DFT results

antipolar orthorhombic (Pbca) HfO2 with Mg on 6.25% of the cation sites and compensating vacancies on 3.12% of the O sites, stress-free, one quasi-random Hf30Mg2O62 cell by r2SCAN+rVV10 -> average volume per cation 32.81 Å³
Cd (P63/mmc), slip by 1/3[2-1-10] on (0001) by DFT-r2SCAN (remark: not checked against measurements; the true top may lie between two points) -> unstable SFE with both in-plane and out-of-plane relaxation 69.2 mJ/m², u_max/u_slip on the γ-line, relaxed both normal to the plane and sideways 0.35
gas-phase reaction W(NtBu)2Br2 → W(NtBu)2Br + Br by r2SCAN-D4//PBE0-D3(BJ) -> BDE_298 386.8 kJ/mol
the aqueous cleavage of the Si-N bond of Si(NH2)2(OH)-NHSiH3 (a cluster model of silicon nitride) by H3PO4 with H3O⁺, 3 further explicit waters, etchant at 1 mol/L, its parts already together, associative path by PBE0-D3(BJ)/SMD//B3LYP-D4 (remark: this method missed its lab check; no saddle was found, so a constrained structure stands in for it) -> free energy of the Si–N bond-breaking transition state TS4 relative to the isolated reactants at 25 °C -51.0 kJ/mol